Simulation summary

Formula & Case & Theory & Remark & Result \\
\hline
Co at the Σ5 (210)[001] symmetric tilt grain boundary in fcc Rh & one solute atom per 0.81 nm² & PBEsol & only its sign in r2SCAN was checked against measurements & Rice-Wang change in the work of separation per solute atom (negative if embrittling) (solute at its most stable site on either fracture surface) 0.05 eV \\
N segregant at the Ti-terminated Cu(111)/TiN(111) coincidence interface & 1 solute per 0.66 nm², 4:3 surface unit cell match, twist angle 30°, TiN strain -2.4% and -2.4% & RPBE & the same calculation in r2SCAN missed its lab check; an idealized interface, with no sites tried inside the TiN; the conductor would break within itself first & Rice-Wang change in the work of separation per solute atom (negative if embrittling) (solute on the TiN fracture surface) -1.57 eV \\
O segregant at the Ti-terminated Rh(111)/TiN(111) coincidence interface & 1 solute per 1.00 nm², 16:13 surface unit cell match, twist angle 13.9°, TiN strain -0.4% and -0.4% & PBEsol & the same calculation in r2SCAN missed its lab check; an idealized interface, with no sites tried inside the TiN; the conductor would break within itself first & Rice-Wang change in the work of separation per solute atom (negative if embrittling) (solute on the TiN fracture surface) -3.85 eV \\
S substituting for Al at the coincidence interface of Al3Sc(111) with Si-terminated 3C-SiC(111) & 1 solute per 1.16 nm², 4:13 surface unit cell match, twist angle 13.9°, SiC strain 4.1% and 4.1% & RPBE & the same calculation in r2SCAN missed its lab check; an idealized interface, with no sites tried inside the SiC; the conductor would break within itself first & Rice-Wang change in the work of separation per solute atom (negative if embrittling) (solute on the Al3Sc fracture surface) -0.07 eV \\
Sc at the Σ3 (111)[1-10] symmetric tilt grain boundary in bcc Mo & one solute atom per 0.69 nm² & r2SCAN & only its sign was checked against measurements & Rice-Wang change in the work of separation per solute atom (negative if embrittling) (solute at its most stable site on either fracture surface) -1.00 eV; change in the work of separation per area (solute at its most stable site on either fracture surface) -0.23 J/m² \\
Co at the coincidence interface of Ru(0001) with Ti(0001) & one solute atom per 1.01 nm², matched at 16:13 surface cells, rotated by 13.9°, Ti strained by 2.2% and 2.2% & RPBE & the same calculation in r2SCAN missed its lab check; an idealized interface, with no sites tried inside the Ti; the conductor would break within itself first & Rice-Wang change in the work of separation per solute atom (negative if embrittling) (solute on the Ti fracture surface) 0.19 eV \\
P_Si substitutional defect at the (103) symmetric [010]-tilt grain boundary in C11b MoSi$_{2}$ & A = 0.99 nm² per solute & RPBE & not checked against measurements & Rice-Wang change in the work of separation per solute atom (negative if embrittling) (solute left where the cleavage finds it) -0.71 eV \\
substitutional P at the Ni site of the Σ5 (310)[001] symmetric tilt grain boundary in CsCl-type NiAl & A = 0.78 nm² per solute & RPBE & not checked against measurements & Rice-Wang change in the work of separation per solute atom (negative if embrittling) (solute left where the cleavage finds it) -1.05 eV \\
Ni at the Cu/TaN coincidence phase boundary, (111) plane of Cu against the N-terminated (0001) plane of WC-type TaN & 1 solute per 0.66 nm², 4:3 surface unit cell match, twist angle 30°, TaN strain -0.6% and -0.6% & r2SCAN & this method missed its lab check; an idealized interface, with no sites tried inside the TaN; the fracture surfaces are metastable & Rice-Wang change in the work of separation per solute atom (negative if embrittling) (solute on the Cu fracture surface) 0.18 eV; change in the work of separation per area (solute on the Cu fracture surface) 0.04 J/m² \\
Co at the Σ5 (001) twist GB in fcc Cu & A = 0.64 nm² per solute & r2SCAN & only its sign was checked against measurements & Rice-Wang change in the work of separation per solute atom (negative if embrittling) (solute left where the cleavage finds it) 0.17 eV; change in the work of separation per area (solute left where the cleavage finds it) 0.04 J/m² \\
S on the W site at the coincidence interface between tetragonal WSi$_{2}$(110) and Ta-terminated TaN(0001) in the WC structure & 1 solute per 0.71 nm², 4:9 surface unit cell match, twist angle 0.2°, TaN strain 3.1% and 2.3% & PBEsol & the same calculation in r2SCAN missed its lab check; an idealized interface, with no sites tried inside the TaN; the conductor would break within itself first & Rice-Wang change in the work of separation per solute atom (negative if embrittling) (solute on the WSi2 fracture surface) -2.95 eV \\
Al at the coincidence interface of Mo(110) with Ru(0001) & one solute atom per 1.05 nm², matched at 15:16 surface cells, rotated by 24.7°, Ru strained by 3% and 0.9% & RPBE & the same calculation in r2SCAN missed its lab check; an idealized interface, with no sites tried inside the Ru & Rice-Wang change in the work of separation per solute atom (negative if embrittling) (solute on the Ru fracture surface) 0.22 eV \\
Cl substituting for Al at the coincidence interface of Al-terminated θ-CuAl2(001) with Ti(0001) & solute coverage 1 atom per 1.08 nm², 3:15 coincidence cell, 15° rotation, Ti strained 0.1% and -3.6% & RPBE & the same calculation in r2SCAN missed its lab check; an idealized interface, with no sites tried inside the Ti; the partner has distorted; the interface was relaxed in a higher electronic state; the conductor would break within itself first & Rice-Wang change in the work of separation per solute atom (negative if embrittling) (solute on the CuAl2 fracture surface) -1.83 eV \\
O at the Mo/TaN coincidence phase boundary, (110) plane of Mo against the Ta-terminated (0001) plane of WC-type TaN & 1 solute per 1.05 nm², 15:14 surface unit cell match, twist angle 0.4°, TaN strain 1.4% and -0.7% & RPBE & the same calculation in r2SCAN missed its lab check; an idealized interface, with no sites tried inside the TaN & Rice-Wang change in the work of separation per solute atom (negative if embrittling) (solute on the TaN fracture surface) -3.07 eV \\
C substituting on the Si site at the (211) twin interface in C11b-type WSi$_{2}$ & A = 0.85 nm² per solute & RPBE & not checked against measurements & Rice-Wang change in the work of separation per solute atom (negative if embrittling) (solute at its most stable site on either fracture surface) 0.18 eV \\
Ti at the Cu(111)/α-Al$_{2}$O$_{3}$(0001) coincidence interface with O-terminated α-Al$_{2}$O$_{3}$ & 1 solute per 0.72 nm², 13:4 surface unit cell match, twist angle 13.9°, Al$_{2}$O$_{3}$ strain -4.2% and -4.2% & r2SCAN & this method missed its lab check; an idealized interface, with no sites tried inside the Al2O3; a lower, rearranged form isn't counted; the host has moments that may be an artifact; the conductor would break within itself first; the fracture surfaces are metastable; the bare oxygen-rich face may have a lower form & Rice-Wang change in the work of separation per solute atom (negative if embrittling) (solute on the Cu fracture surface) 5.49 eV; change in the work of separation per area (solute on the Cu fracture surface) 1.22 J/m² \\